1. WF6/GaN(0001) with NH2 and NH3 on the top-layer Ga atoms in a 3:1 ratio, coverage 0.95 per nm², intact: r²SCAN+rVV10 (remark: the gap nearly closes, so it's sensitive to the cell and method; the slab has an unscreened polarization field) shortest nonbonded distance from adsorbate W to surface N 3.79 Å, largest change in W-F bond length on adsorption 0.004 Å